First-principles data

ScSb3S6 [R-3], carriers: electrons, level: amset-hse06, length: 25, thickness: 8, oxide: 2, gates: 2, supply: 1.5, off: -16, permittivity: 34.1 by hybrid DFT (HSE06) => electron mobility along the channel 5.9 cm2/V·s, polar optical phonon scattering rate of channel electrons 166.6 per ps